Relaxed structures from a DFT study of Cr on Os's site at the I2 stacking fault on (0001) in Os (P63/mmc)

They can include metastable forms and reference structures, such as a clean host or a free molecule. Learned potentials proposed many of the starting structures, and made any amorphous part.

A guest at one site (CrOs143, net moment 0.9 μB), relaxed in r2SCAN:
144
Lattice="8.2144 -4.7426 0 0 9.4852 0 -1.3691 -0.7904 25.9871" pbc="T T T"
Os 6.857 -3.949 2.116
Os 2.728 -1.573 2.116
Os 5.476 -1.582 2.115
Cr 1.369 0.79 2.116
Os 4.093 0.794 2.116
Os 6.844 0.79 2.116
Os 0.002 3.149 2.116
Os 2.734 3.148 2.116
Os 5.475 3.161 2.115
Os 1.368 5.533 2.115
Os 4.106 5.532 2.116
Os 0.009 7.913 2.116
Os 4.106 -2.371 4.273
Os 6.849 -2.374 4.27
Os 0.01 0.006 4.266
Os 2.725 0.006 4.265
Os 5.475 -0.001 4.273
Os 1.368 2.357 4.265
Os 4.102 2.368 4.27
Os 6.844 2.372 4.273
Os 0 4.742 4.273
Os 2.736 4.742 4.273
Os 5.476 4.741 4.273
Os 1.368 7.118 4.27
Os 6.847 -3.951 6.443
Os 2.737 -1.58 6.443
Os 5.476 -1.581 6.44
Os 1.369 0.791 6.434
Os 4.106 0.792 6.443
Os 6.846 0.791 6.443
Os 0 3.16 6.443
Os 2.739 3.16 6.443
Os 5.477 3.162 6.441
Os 1.369 5.533 6.44
Os 4.108 5.533 6.443
Os 0.002 7.905 6.443
Os 4.108 -2.371 8.582
Os 6.847 -2.371 8.58
Os 0.002 0.001 8.583
Os 2.738 0.001 8.583
Os 5.477 0.001 8.583
Os 1.37 2.371 8.583
Os 4.108 2.372 8.58
Os 6.847 2.372 8.583
Os 0.001 4.743 8.582
Os 2.739 4.743 8.583
Os 5.477 4.743 8.583
Os 1.37 7.115 8.58
Os 6.842 -3.956 10.745
Os 2.735 -1.583 10.746
Os 5.47 -1.582 10.744
Os 1.364 0.787 10.739
Os 4.104 0.786 10.745
Os 6.84 0.788 10.743
Os -0.004 3.16 10.746
Os 2.733 3.161 10.745
Os 5.474 3.16 10.745
Os 1.366 5.528 10.744
Os 4.102 5.53 10.743
Os -0.005 7.903 10.745
Os 5.482 -3.159 13.001
Os 1.375 -0.791 13.001
Os 4.111 -0.789 12.998
Os 6.851 -0.79 13
Os 0.003 1.586 13.001
Os 2.744 1.584 13.001
Os 5.479 1.585 12.999
Os 1.372 3.955 12.998
Os 4.112 3.953 12.999
Os 6.848 3.954 12.999
Os 0.006 6.327 13.001
Os 2.741 6.328 13
Os 4.106 -2.372 15.162
Os 6.844 -2.372 15.162
Os -0.001 0 15.163
Os 2.737 0 15.162
Os 5.475 -0.001 15.162
Os 1.368 2.37 15.162
Os 4.106 2.371 15.162
Os 6.845 2.371 15.161
Os -0.001 4.742 15.162
Os 2.737 4.742 15.162
Os 5.475 4.743 15.161
Os 1.368 7.113 15.162
Os 5.476 -3.162 17.303
Os 1.369 -0.791 17.303
Os 4.107 -0.791 17.303
Os 6.845 -0.79 17.303
Os 0 1.581 17.303
Os 2.738 1.581 17.304
Os 5.476 1.581 17.303
Os 1.369 3.952 17.303
Os 4.107 3.952 17.303
Os 6.845 3.952 17.302
Os 0 6.323 17.303
Os 2.738 6.323 17.303
Os 4.108 -2.371 19.473
Os 6.846 -2.371 19.472
Os 0.001 0.001 19.477
Os 2.739 0.001 19.472
Os 5.477 0.001 19.473
Os 1.371 2.371 19.472
Os 4.108 2.372 19.472
Os 6.847 2.372 19.472
Os 0.001 4.743 19.473
Os 2.739 4.743 19.473
Os 5.478 4.744 19.472
Os 1.369 7.114 19.472
Os 5.477 -3.161 21.636
Os 1.37 -0.79 21.633
Os 4.108 -0.79 21.633
Os 6.846 -0.79 21.633
Os 0.001 1.581 21.633
Os 2.739 1.581 21.636
Os 5.477 1.581 21.633
Os 1.37 3.953 21.633
Os 4.108 3.953 21.633
Os 6.847 3.953 21.633
Os 0.001 6.324 21.636
Os 2.739 6.324 21.633
Os 4.107 -2.371 23.79
Os 6.845 -2.373 23.788
Os 0 0 23.797
Os 2.737 0.001 23.788
Os 5.476 0 23.789
Os 1.37 2.37 23.788
Os 4.108 2.372 23.79
Os 6.848 2.372 23.788
Os 0 4.742 23.79
Os 2.738 4.743 23.789
Os 5.478 4.744 23.788
Os 1.367 7.114 23.788
Os 4.106 -0.791 25.95
Os 6.846 -0.791 25.95
Os 5.476 1.582 25.95
Os 1.368 3.951 25.95
Os 4.108 3.952 25.95
Os 2.738 6.324 25.95
Os 5.48 -3.164 25.953
Os -1.358 -0.784 25.957
Os 1.358 -0.784 25.958
Os 0 1.568 25.958
Os 2.734 1.578 25.953
Os 0 6.328 25.953

A guest at one site (CrOs143, net moment 1.7 μB), relaxed in r2SCAN:
144
Lattice="8.2144 -4.7426 0 0 9.4852 0 -1.3691 -0.7904 25.9871" pbc="T T T"
Os 6.845 -3.952 2.115
Os 2.737 -1.581 2.114
Os 5.476 -1.582 2.117
Os 1.368 0.79 2.123
Os 4.106 0.79 2.115
Os 6.844 0.79 2.117
Os -0.001 3.161 2.114
Os 2.738 3.161 2.115
Os 5.475 3.161 2.117
Os 1.368 5.533 2.117
Os 4.106 5.532 2.117
Os 0 7.904 2.115
Os 4.107 -2.372 4.277
Os 6.845 -2.371 4.283
Os 0 0 4.275
Os 2.737 0 4.276
Os 5.476 0 4.276
Os 1.368 2.371 4.276
Os 4.106 2.371 4.283
Os 6.844 2.37 4.277
Os -0.001 4.742 4.277
Os 2.738 4.743 4.276
Os 5.475 4.742 4.277
Os 1.369 7.113 4.283
Os 6.848 -3.952 6.442
Os 2.738 -1.579 6.442
Os 4.106 0.79 6.443
Os 6.846 0.791 6.445
Os 0.001 3.16 6.442
Os 2.737 3.16 6.443
Os 5.476 3.162 6.45
Os 4.108 5.533 6.445
Os 0.001 7.906 6.442
Os 5.477 -1.581 6.451
Os 1.37 0.791 6.452
Os 1.369 5.534 6.451
Os 4.108 -2.371 8.583
Os 6.855 -2.376 8.594
Os 0.009 0.005 8.591
Os 2.731 0.005 8.592
Os 5.478 0.001 8.583
Os 1.37 2.363 8.592
Os 4.1 2.367 8.593
Os 6.846 2.371 8.583
Os 0.001 4.744 8.583
Os 2.74 4.744 8.583
Os 5.477 4.744 8.583
Os 1.37 7.124 8.594
Os 6.83 -3.963 10.748
Os 2.749 -1.588 10.748
Os 5.467 -1.58 10.744
Os 4.114 0.779 10.748
Os 6.84 0.788 10.744
Os -0.001 3.175 10.748
Os 2.732 3.173 10.748
Os 5.479 3.163 10.745
Os 1.365 5.524 10.744
Os 4.102 5.529 10.744
Os -0.017 7.897 10.748
Cr 1.363 0.787 10.76
Os 5.492 -3.153 13.001
Os 1.374 -0.8 12.998
Os 4.099 -0.783 12.99
Os 6.85 -0.8 13
Os -0.006 1.59 12.998
Os 2.75 1.588 12.997
Os 5.469 1.589 13.001
Os 1.372 3.941 12.99
Os 4.111 3.942 13.001
Os 6.861 3.961 12.992
Os 0.015 6.333 13.001
Os 2.732 6.332 13
Os 4.107 -2.372 15.16
Os 6.846 -2.372 15.159
Os 0.001 0 15.159
Os 2.735 0 15.159
Os 5.475 -0.001 15.161
Os 1.368 2.369 15.159
Os 4.104 2.37 15.16
Os 6.844 2.371 15.161
Os -0.001 4.742 15.16
Os 2.736 4.742 15.161
Os 5.475 4.741 15.161
Os 1.368 7.115 15.159
Os 5.476 -3.162 17.3
Os 1.369 -0.79 17.302
Os 4.106 -0.79 17.297
Os 6.845 -0.79 17.299
Os 0 1.58 17.302
Os 2.737 1.58 17.303
Os 5.476 1.58 17.299
Os 1.369 3.951 17.297
Os 4.107 3.952 17.299
Os 6.846 3.953 17.297
Os 0 6.323 17.3
Os 2.738 6.323 17.299
Os 4.108 -2.371 19.47
Os 6.846 -2.371 19.468
Os 0 0 19.472
Os 2.739 0 19.47
Os 5.477 0 19.471
Os 1.37 2.372 19.47
Os 4.108 2.372 19.468
Os 6.846 2.372 19.47
Os 0.001 4.743 19.47
Os 2.739 4.743 19.471
Os 5.477 4.743 19.47
Os 1.37 7.114 19.468
Os 5.477 -3.161 21.631
Os 1.37 -0.79 21.631
Os 4.108 -0.79 21.629
Os 6.846 -0.79 21.63
Os 0.001 1.582 21.631
Os 2.739 1.581 21.632
Os 5.477 1.581 21.63
Os 1.37 3.953 21.629
Os 4.108 3.953 21.63
Os 6.846 3.953 21.63
Os 0.001 6.324 21.631
Os 2.739 6.324 21.63
Os 4.107 -2.371 23.787
Os 6.845 -2.371 23.785
Os 0 0 23.789
Os 2.739 0 23.786
Os 5.476 0 23.787
Os 1.369 2.372 23.786
Os 4.107 2.371 23.785
Os 6.845 2.371 23.786
Os 0 4.743 23.787
Os 2.738 4.743 23.787
Os 5.476 4.743 23.786
Os 1.369 7.114 23.785
Os 5.476 -3.162 25.949
Os 1.369 -0.791 25.946
Os 4.107 -0.79 25.947
Os 6.845 -0.79 25.948
Os 0 1.581 25.946
Os 2.738 1.581 25.949
Os 5.476 1.581 25.948
Os 1.369 3.952 25.947
Os 4.107 3.952 25.948
Os 6.846 3.952 25.945
Os 0 6.324 25.949
Os 2.738 6.323 25.948

A guest at one site (CrOs143, net moment 0.8 μB), relaxed in r2SCAN:
144
Lattice="8.2144 -4.7426 0 0 9.4852 0 -1.3691 -0.7904 25.9871" pbc="T T T"
Os 6.845 -3.953 2.118
Os 2.736 -1.581 2.121
Os 5.475 -1.581 2.117
Os 1.368 0.79 2.118
Os 4.106 0.79 2.117
Os 6.844 0.79 2.117
Os -0.001 3.16 2.121
Os 2.737 3.161 2.117
Os 5.476 3.162 2.121
Os 1.368 5.532 2.117
Os 4.106 5.533 2.117
Os -0.001 7.904 2.118
Os 4.106 -2.372 4.28
Os 6.846 -2.371 4.276
Os -0.001 -0.001 4.287
Os 2.737 -0.002 4.276
Os 5.475 0 4.278
Os 1.367 2.371 4.276
Os 4.106 2.371 4.28
Os 6.844 2.372 4.277
Os -0.001 4.742 4.28
Os 2.737 4.742 4.278
Os 5.476 4.741 4.277
Os 1.369 7.114 4.276
Os 5.477 -1.582 6.448
Os 4.106 0.791 6.448
Os 6.846 0.791 6.448
Os 2.738 3.161 6.448
Os 1.369 5.534 6.448
Os 4.109 5.533 6.448
Os 6.858 -3.959 6.454
Os 2.733 -1.578 6.451
Os 1.357 0.784 6.454
Os 0 3.156 6.451
Os 5.482 3.165 6.451
Os 0.001 7.918 6.454
Os 4.107 -2.37 8.585
Os 6.856 -2.381 8.586
Cr 0.001 0.001 8.588
Os 2.725 -0.003 8.586
Os 5.477 0.001 8.584
Os 1.36 2.361 8.586
Os 4.109 2.372 8.584
Os 6.851 2.386 8.585
Os 0.001 4.742 8.585
Os 2.739 4.743 8.584
Os 5.492 4.74 8.585
Os 1.366 7.128 8.586
Os 6.851 -3.959 10.737
Os 2.727 -1.58 10.743
Os 5.472 -1.582 10.741
Os 1.355 0.782 10.737
Os 4.104 0.789 10.742
Os 6.841 0.787 10.742
Os -0.005 3.151 10.743
Os 2.735 3.16 10.742
Os 5.479 3.163 10.744
Os 1.366 5.53 10.741
Os 4.102 5.531 10.742
Os -0.003 7.913 10.737
Os 5.481 -3.161 12.992
Os 1.371 -0.787 12.999
Os 4.111 -0.788 13
Os 6.85 -0.787 12.999
Os 0.004 1.581 12.999
Os 2.738 1.581 12.991
Os 5.481 1.583 13
Os 1.373 3.955 13
Os 4.112 3.955 13
Os 6.85 3.955 13
Os 0.004 6.327 12.992
Os 2.744 6.326 12.999
Os 4.107 -2.372 15.158
Os 6.843 -2.373 15.159
Os -0.001 -0.001 15.161
Os 2.737 0 15.159
Os 5.475 -0.001 15.158
Os 1.368 2.37 15.159
Os 4.105 2.37 15.158
Os 6.845 2.371 15.159
Os -0.001 4.743 15.158
Os 2.737 4.742 15.158
Os 5.476 4.743 15.159
Os 1.367 7.113 15.159
Os 5.476 -3.162 17.3
Os 1.369 -0.791 17.3
Os 4.107 -0.79 17.301
Os 6.845 -0.791 17.3
Os -0.001 1.582 17.3
Os 2.738 1.581 17.299
Os 5.476 1.581 17.3
Os 1.369 3.952 17.301
Os 4.107 3.952 17.3
Os 6.844 3.952 17.3
Os 0 6.323 17.3
Os 2.738 6.323 17.3
Os 4.108 -2.371 19.47
Os 6.846 -2.371 19.471
Os 0.001 0 19.47
Os 2.739 0.001 19.47
Os 5.477 0 19.468
Os 1.37 2.371 19.47
Os 4.109 2.372 19.471
Os 6.847 2.372 19.471
Os 0.001 4.743 19.47
Os 2.739 4.743 19.468
Os 5.477 4.743 19.471
Os 1.369 7.115 19.471
Os 5.477 -3.161 21.63
Os 1.37 -0.79 21.63
Os 4.108 -0.79 21.631
Os 6.846 -0.79 21.63
Os 0.001 1.582 21.63
Os 2.74 1.582 21.63
Os 5.477 1.581 21.63
Os 1.37 3.953 21.631
Os 4.108 3.953 21.63
Os 6.846 3.953 21.633
Os 0.001 6.323 21.63
Os 2.739 6.324 21.63
Os 4.107 -2.371 23.787
Os 6.845 -2.372 23.788
Os 0 0 23.786
Os 2.738 0 23.787
Os 5.477 0 23.787
Os 1.369 2.371 23.787
Os 4.108 2.372 23.788
Os 6.846 2.372 23.786
Os 0 4.742 23.787
Os 2.738 4.743 23.787
Os 5.477 4.743 23.786
Os 1.369 7.114 23.788
Os 5.477 -3.161 25.948
Os 1.369 -0.791 25.948
Os 4.107 -0.79 25.95
Os 6.845 -0.791 25.949
Os -0.001 1.581 25.948
Os 2.738 1.581 25.949
Os 5.476 1.581 25.948
Os 1.369 3.952 25.95
Os 4.107 3.951 25.948
Os 0 6.324 25.948
Os 2.738 6.324 25.949
Os 6.845 3.952 25.953

A guest at one site (CrOs143, net moment 0.6 μB), relaxed in r2SCAN:
144
Lattice="8.2144 -4.7426 0 0 9.4852 0 -1.3691 -0.7904 25.9871" pbc="T T T"
Os 6.846 -3.952 2.118
Os 2.736 -1.581 2.118
Os 5.475 -1.581 2.119
Os 1.368 0.79 2.127
Os 4.105 0.791 2.118
Os 6.844 0.79 2.118
Os -0.001 3.16 2.118
Os 2.737 3.16 2.118
Os 5.476 3.162 2.119
Os 1.368 5.532 2.119
Os 4.106 5.532 2.118
Os 0.001 7.904 2.118
Os 4.106 -2.371 4.279
Os 6.848 -2.374 4.281
Os 0.011 0.006 4.287
Os 2.725 0.006 4.288
Os 5.474 -0.001 4.279
Os 1.368 2.357 4.288
Os 4.103 2.369 4.281
Os 6.844 2.372 4.279
Os 0 4.742 4.279
Os 2.736 4.741 4.279
Os 5.477 4.741 4.279
Os 1.368 7.117 4.281
Os 6.86 -3.948 6.444
Os 2.728 -1.572 6.444
Os 5.477 -1.581 6.444
Os 4.093 0.795 6.444
Os 6.846 0.791 6.445
Os 0.003 3.149 6.444
Os 2.735 3.148 6.444
Os 5.476 3.162 6.445
Os 1.369 5.534 6.444
Os 4.108 5.533 6.445
Os 0.011 7.915 6.444
Cr 1.371 0.791 6.456
Os 4.108 -2.369 8.581
Os 6.85 -2.373 8.58
Os 0.014 0.008 8.571
Os 2.726 0.008 8.57
Os 5.476 0 8.582
Os 1.37 2.356 8.57
Os 4.105 2.37 8.58
Os 6.847 2.374 8.581
Os 0.002 4.742 8.581
Os 2.738 4.742 8.582
Os 5.479 4.743 8.581
Os 1.37 7.119 8.58
Os 6.841 -3.958 10.746
Os 2.738 -1.582 10.746
Os 5.469 -1.581 10.741
Os 1.364 0.788 10.73
Os 4.104 0.784 10.746
Os 6.841 0.788 10.744
Os -0.001 3.162 10.746
Os 2.731 3.162 10.746
Os 5.476 3.162 10.742
Os 1.365 5.527 10.741
Os 4.102 5.53 10.744
Os -0.007 7.903 10.746
Os 5.484 -3.16 12.996
Os 1.373 -0.791 13
Os 4.11 -0.788 12.996
Os 6.852 -0.79 12.996
Os 0.001 1.585 13
Os 2.745 1.585 13
Os 5.477 1.582 12.995
Os 1.373 3.953 12.996
Os 4.108 3.952 12.995
Os 6.851 3.955 12.997
Os 0.006 6.329 12.996
Os 2.742 6.329 12.996
Os 4.106 -2.372 15.16
Os 6.844 -2.372 15.16
Os -0.001 0 15.16
Os 2.737 0 15.16
Os 5.476 -0.001 15.16
Os 1.368 2.37 15.16
Os 4.106 2.371 15.16
Os 6.844 2.37 15.16
Os -0.001 4.742 15.16
Os 2.737 4.742 15.16
Os 5.475 4.742 15.16
Os 1.368 7.113 15.16
Os 5.476 -3.162 17.301
Os 1.369 -0.791 17.302
Os 4.107 -0.791 17.301
Os 6.845 -0.79 17.301
Os 0 1.581 17.302
Os 2.738 1.581 17.302
Os 5.476 1.58 17.301
Os 1.369 3.952 17.301
Os 4.107 3.952 17.301
Os 6.845 3.952 17.301
Os -0.001 6.323 17.301
Os 2.738 6.323 17.301
Os 4.108 -2.371 19.471
Os 6.846 -2.371 19.47
Os 0.001 0.001 19.472
Os 2.739 0.001 19.47
Os 5.477 0 19.471
Os 1.37 2.372 19.47
Os 4.108 2.372 19.47
Os 6.847 2.372 19.471
Os 0.001 4.743 19.471
Os 2.739 4.743 19.471
Os 5.477 4.743 19.471
Os 1.37 7.114 19.47
Os 5.477 -3.161 21.632
Os 1.37 -0.79 21.631
Os 4.108 -0.79 21.632
Os 6.846 -0.79 21.632
Os 0.001 1.582 21.631
Os 2.739 1.582 21.632
Os 5.477 1.582 21.631
Os 1.37 3.953 21.632
Os 4.108 3.953 21.631
Os 6.846 3.953 21.631
Os 0.001 6.324 21.632
Os 2.739 6.324 21.632
Os 4.107 -2.371 23.789
Os 6.845 -2.372 23.788
Os 0 0 23.791
Os 2.738 0.001 23.788
Os 5.476 0 23.789
Os 1.37 2.371 23.788
Os 4.107 2.371 23.789
Os 6.846 2.371 23.788
Os 0 4.743 23.789
Os 2.738 4.743 23.789
Os 5.477 4.744 23.788
Os 1.369 7.114 23.788
Os 4.107 -0.79 25.95
Os 6.845 -0.79 25.949
Os 5.476 1.581 25.949
Os 1.369 3.952 25.95
Os 4.107 3.952 25.949
Os 2.738 6.323 25.949
Os 5.476 -3.162 25.953
Os 1.369 -0.79 25.95
Os 0 1.581 25.95
Os 2.738 1.581 25.952
Os 6.846 3.952 25.95
Os 0 6.324 25.953

A guest at one site (CrOs143, net moment 0.8 μB), relaxed in r2SCAN:
144
Lattice="8.2144 -4.7426 0 0 9.4852 0 -1.3691 -0.7904 25.9871" pbc="T T T"
Os 6.856 -3.959 2.104
Os 2.734 -1.58 2.11
Os 5.476 -1.583 2.113
Os 1.357 0.783 2.105
Os 4.105 0.791 2.113
Os 6.846 0.791 2.113
Os -0.001 3.157 2.11
Os 2.737 3.16 2.113
Os 5.479 3.163 2.11
Os 1.367 5.533 2.113
Os 4.108 5.533 2.113
Os -0.001 7.917 2.104
Os 4.107 -2.372 4.272
Os 6.846 -2.372 4.274
Os -0.001 -0.001 4.264
Os 2.736 -0.002 4.274
Os 5.475 0 4.274
Os 1.366 2.371 4.274
Os 4.106 2.371 4.272
Os 6.844 2.372 4.274
Os -0.001 4.743 4.272
Os 2.737 4.742 4.274
Os 5.477 4.741 4.274
Os 1.369 7.115 4.274
Os 6.846 -3.952 6.442
Os 2.738 -1.58 6.44
Os 5.477 -1.58 6.442
Os 1.369 0.79 6.442
Os 4.108 0.79 6.442
Os 6.845 0.791 6.442
Os 0 3.161 6.44
Os 2.738 3.162 6.442
Os 5.477 3.162 6.44
Os 1.37 5.533 6.442
Os 4.107 5.533 6.442
Os 0 7.905 6.442
Os 4.108 -2.371 8.582
Os 6.847 -2.37 8.584
Os 0.001 0 8.581
Os 2.739 0 8.583
Os 5.477 0.001 8.582
Os 1.369 2.372 8.583
Os 4.108 2.372 8.583
Os 6.846 2.372 8.583
Os 0.001 4.743 8.582
Os 2.739 4.743 8.582
Os 5.477 4.742 8.583
Os 1.371 7.115 8.584
Os 6.84 -3.953 10.746
Os 2.733 -1.583 10.744
Os 5.472 -1.584 10.745
Os 1.365 0.788 10.747
Os 4.103 0.788 10.745
Os 6.842 0.788 10.745
Os -0.005 3.159 10.744
Os 2.734 3.159 10.745
Os 5.472 3.159 10.745
Os 1.365 5.53 10.745
Os 4.103 5.531 10.745
Os -0.004 7.9 10.746
Os 5.48 -3.158 13
Os 1.373 -0.788 13
Os 4.112 -0.788 13.001
Os 6.849 -0.787 13.001
Os 0.004 1.583 13
Os 2.742 1.583 12.999
Os 5.48 1.583 13
Os 1.374 3.955 13.001
Os 4.111 3.955 13
Os 6.85 3.955 13.004
Os 0.005 6.325 13
Os 2.743 6.325 13.001
Os 4.106 -2.372 15.163
Os 6.844 -2.372 15.163
Os -0.001 -0.001 15.163
Os 2.737 0 15.163
Os 5.475 -0.001 15.163
Os 1.368 2.37 15.163
Os 4.106 2.371 15.163
Os 6.844 2.371 15.162
Os -0.001 4.742 15.163
Os 2.737 4.742 15.163
Os 5.475 4.742 15.162
Os 1.368 7.113 15.163
Os 5.476 -3.162 17.303
Os 1.369 -0.791 17.303
Os 4.107 -0.79 17.304
Os 6.845 -0.791 17.304
Os -0.001 1.581 17.303
Os 2.738 1.581 17.304
Os 5.475 1.581 17.303
Os 1.369 3.952 17.304
Os 4.107 3.951 17.303
Os 6.845 3.952 17.307
Os 0 6.323 17.303
Os 2.737 6.323 17.304
Os 4.108 -2.371 19.473
Os 6.846 -2.372 19.476
Os 0.001 0 19.473
Os 2.739 0.001 19.473
Os 5.477 0.001 19.473
Os 1.37 2.372 19.473
Os 4.109 2.372 19.476
Os 6.846 2.372 19.473
Os 0.001 4.743 19.473
Os 2.739 4.743 19.473
Os 5.477 4.743 19.473
Os 1.369 7.115 19.476
Os 5.478 -3.161 21.633
Os 1.369 -0.791 21.633
Os 4.108 -0.79 21.633
Os 6.846 -0.789 21.635
Os 0 1.581 21.633
Os 2.739 1.581 21.635
Os 5.477 1.582 21.633
Os 1.37 3.953 21.633
Os 4.109 3.952 21.633
Os 6.846 3.953 21.641
Os 0.001 6.325 21.633
Os 2.739 6.324 21.635
Os 4.107 -2.372 23.789
Os 6.845 -2.376 23.792
Os -0.012 -0.007 23.797
Os 2.737 0.001 23.789
Os 5.477 0.001 23.789
Os 1.369 2.37 23.789
Os 4.112 2.374 23.792
Os 6.846 2.385 23.798
Os -0.001 4.743 23.789
Os 2.739 4.743 23.789
Os 5.489 4.736 23.798
Os 1.365 7.116 23.792
Os 5.486 -3.17 25.947
Os 1.356 -0.795 25.947
Os 4.107 -0.79 25.947
Os 6.845 -0.791 25.947
Os -0.01 1.571 25.947
Os 2.738 1.581 25.947
Os 5.48 1.594 25.947
Os 4.12 3.948 25.947
Os 1.369 3.952 25.947
Os -0.003 6.336 25.947
Os 2.738 6.324 25.947
Cr 6.844 3.952 25.951
